First-principles data

Q: What does DFT-PBEsol give for a neutral zirconium vacancy in Hf3Zr3NiBi2 in #157 (27-atom cell)?
A: The DOS within ~0.4 eV of EF is 0.866 states/eV per atom.

Q: What does r2SCAN+SOC give for niobium at the tantalum position in Ta2W3C5 in #187 (12.5% Nb)?
A: The DOS within ~0.4 eV of EF is 0.397 states/eV per atom.